DFT results

DFT-r2SCAN run on rhombohedral Ti₂PdC [R3̄m] finished: average Bader charge of Ti = 1.54 e, average Bader charge of Pd = -1.08 e, average Bader charge of C = -2.00 e
DFT-r2SCAN run on rhombohedral Sc₄MgGa₃ [R3̄m] finished: average Bader charge of Sc = 1.32 e, average Bader charge of Mg = 1.27 e, average Bader charge of Ga = -2.19 e
r2SCAN+rVV10 run on triclinic C₁₃H₁₀BrN₃O [P1̄] finished: average Bader charge of C = 0.32 e, average Bader charge of H = 0.11 e, average Bader charge of O = -1.26 e, average Bader charge of N = -1.31 e, average Bader charge of Br = -0.06 e
r2SCAN+rVV10 run on orthorhombic InSn₄Te₅ [Immm] finished: average Bader charge of In = 0.65 e, average Bader charge of Sn = 0.68 e, average Bader charge of Te = -0.68 e
DFT-r2SCAN run on rhombohedral Na₂Sr(CO₃)₂ [R3̄] finished: average Bader charge of Na = 0.89 e, average Bader charge of Sr = 1.69 e, average Bader charge of C = 2.35 e, average Bader charge of O = -1.36 e
DFT-r2SCAN run on tetragonal MnNi₁₅Zn₄ [P4/mmm] finished: average Bader charge of Mn = 0.69 e, average Bader charge of Ni = -0.13 e, average Bader charge of Zn = 0.31 e
DFT-r2SCAN run on Ba4Ag [Pm-3m] finished: average Bader charge of Ba = 0.43 e, average Bader charge of Ag = -1.72 e
DFT-r2SCAN run on Ba3Ag2In9 [Immm] finished: average Bader charge of Ba = 1.19 e, average Bader charge of Ag = -0.41 e, average Bader charge of In = -0.31 e